Computed values

[r2SCAN with semicore states] In2O3 (amorphous), O atom (bonded to 3 In at 2.06 to 2.12 Å), defect-free, melt-quenched sample 4 (remark: such values missed their lab check; a learned potential made the glass): ¹⁷O quadrupolar coupling constant C_Q = 4.81 MHz
[LAK on r2SCAN geometries] amorphous In-Ga-Zn-O (In:Ga:Zn = 4:2:3), O atom (bonded to 2 In and 2 Ga at 1.98 to 2.40 Å), defect-free, melt-quenched sample 3 (remark: such values missed their lab check; a learned potential made the glass): ¹⁷O quadrupolar coupling constant C_Q = -2.34 MHz